## Ga₃GdO₆ in R3, uniaxially strained by -2.4% along [0001]
RS-DDH results
maximum spin magnetic moment on a single atom: 6.842 μ_B

## Hg₂MgSe₃ in P6₃mc
ωB97X results
calculated Eg^dir: 4.733 eV